Al₁₃Ru₄ (C2/m, no. 12) | DFT-r2SCAN | elastic stiffness C46: -11.9 GPa
Se₃Sn (P2₁/m, no. 11) | r2SCAN+rVV10 | elastic stiffness C44: 30.4 GPa | elastic stiffness C55: 7.3 GPa | elastic stiffness C66: 12.5 GPa | elastic stiffness C15: -4.7 GPa | elastic stiffness C25: 1.8 GPa | elastic stiffness C35: 3.8 GPa
AuSeTe₂Y₄ (P2/m, no. 10) | r2SCAN+rVV10 | elastic stiffness C44: 45.1 GPa | elastic stiffness C55: 48.4 GPa | elastic stiffness C66: 37.0 GPa | elastic stiffness C15: -18.6 GPa | elastic stiffness C25: 23.7 GPa | elastic stiffness C35: 0.7 GPa
Al₂NbZr (Pnma, no. 62) | DFT-r2SCAN | elastic stiffness C11: 176 GPa | elastic stiffness C12: 88.9 GPa | elastic stiffness C13: 84.7 GPa | elastic stiffness C22: 176 GPa | elastic stiffness C23: 107 GPa | elastic stiffness C33: 186 GPa
ScAu2Zn2 (P21/m) | DFT-r2SCAN (remark: elastically unstable) | elastic stiffness C44: 36.6 GPa | elastic stiffness C55: 34.1 GPa | elastic stiffness C66: -0.8 GPa | elastic stiffness C15: 2.3 GPa | elastic stiffness C25: -2.4 GPa | elastic stiffness C35: 1.8 GPa
Gd2NBr3 (P-1) | r2SCAN+rVV10 | elastic stiffness C45: -4.7 GPa | elastic stiffness C46: -4.7 GPa | elastic stiffness C56: -7.3 GPa
gammas-lithium iron orthosilicate | r2SCAN+U | elastic stiffness C44: 50.3 GPa | elastic stiffness C55: 51.9 GPa | elastic stiffness C66: 44.0 GPa | elastic stiffness C15: 26.3 GPa | elastic stiffness C25: 10.0 GPa | elastic stiffness C35: 26.2 GPa
GeIr₂Se₅ (P2/m, no. 10) | r2SCAN+rVV10 | elastic stiffness C11: 199 GPa | elastic stiffness C12: 56.5 GPa | elastic stiffness C13: 14.9 GPa | elastic stiffness C22: 189 GPa | elastic stiffness C23: 23.4 GPa | elastic stiffness C33: 43.9 GPa